Computed values

HLE17 predicts that Sc2In2GaN5 (R-3m) has an electron band mass of 0.22 mₑ.

DFT (PBEsol) predicts that monoclinic Ga5Al3Sb7As (Pm) has an electron band mass of 0.03 mₑ.

DFT-LDA predicts that monoclinic MgGa2GeN4 (Pm) has an electron band mass of 0.20 mₑ.

LDA (VWN) predicts that tetragonal SrCu2Te2 (I4/mmm) has an electron band mass of 0.21 mₑ.